DFT results

With MN12-SX, we obtain for SrMg2Bi2 [I4/mmm] (-2% biaxial strain in the (001) plane) a theoretical Eg^dir of 1.125 eV.

With PET-OMat-S+D3(BJ) (machine-learned potential), we obtain for NaK3ZrSe4 [P-43m] an atomic volume of 51.4 Å³ per atom.

Calculations on Zn4SSe2Te [P3m1] with DFT-LDA yield a hole effective mass mh* harmonically averaged over directions of 0.255 m₀.

Calculations on ZrAuAl [P63/mmc] with PET-OMAD-S (machine-learned potential) yield an elastic stiffness coefficient c44 of 59.80 GPa, a Poisson's ratio (Voigt–Reuss–Hill average) of 0.302, a speed of sound (longitudinal, polycrystalline) of 4.478 km s⁻¹, a speed of sound (shear waves, polycrystal) of 2.383 km s⁻¹ and a Debye temperature from elastic constants of 303.2 K.

Calculations on ordered In₀.₅Ga₀.₅S₀.₂₅Te₀.₇₅ [P3m1, no. 156] (+3% biaxial strain in the (0001) plane) with r2SCAN+D3(BJ) yield a theoretical electronic band gap of 0.34 eV.

With MACE-MPA-0 (machine-learned potential), we obtain for Ga1 Rh1 Sr1 [P4/nmm, no. 129] an elastic stiffness coefficient c44 of 21.94 GPa, a Poisson's ratio (Voigt–Reuss–Hill average) of 0.208, a speed of sound (longitudinal, polycrystalline) of 3.171 km s⁻¹, a speed of sound (shear waves, polycrystal) of 1.925 km s⁻¹ and a Debye temperature from elastic constants of 217.5 K.

Calculations on ordered CGe₀.₅Si₂.₅ [P3m1, no. 156] with PET-OMat-S (machine-learned potential) yield an atomic volume of 14.9 Å³ per atom.

Calculations on Na1 Sb1 Te2 [R3m, no. 160] with DFT (PBEsol) (remark: doubtful) yield a static dielectric constant κ of 43.1.

With r2SCAN meta-GGA, we obtain for AuGaTe2 [I-42d] (remark: without LO-TO splitting) a top zone-centre optical mode of 199 cm⁻¹.

With DFT (PBEsol), we obtain for In5 Pt1 Zr1 [P4/mmm, no. 123] a theoretical electronic band gap of 0.00 eV.

Calculations on C1 Mo1 V1 [I-42d, no. 122] with HSE06 hybrid DFT yield an atomic volume of 11.6 Å³ per atom.

Calculations on Hg1 Te3 Zn2 [P3m1, no. 156] (+3.6% shear strain between [1-100] and [11-20]) with HSE06 hybrid DFT yield a theoretical electronic band gap of 0.98 eV.

With DFT (PBEsol), we obtain for GePbS4 [I-4] (remark: doubtful) a hole effective mass mh* harmonically averaged over directions of 0.494 m₀.

With RPA@r2SCAN, we obtain for La1 Pt1 Zn1 [P-6m2, no. 187] a heat of formation of -0.84 eV atom⁻¹.

Calculations on Ag1 Ca1 Pd1 [Imma, no. 74] with rev-vdW-DF2 yield an electronic density of states near the Fermi level (within about 0.2 eV) of 0.336 states/eV per atom.

With DFT (PBEsol), we obtain for Cd6 O8 Zr1 [Fm-3m, no. 225] a wavenumber of the lowest-lying optical phonon at the Brillouin zone centre (negative if imaginary) of 52.28 cm⁻¹.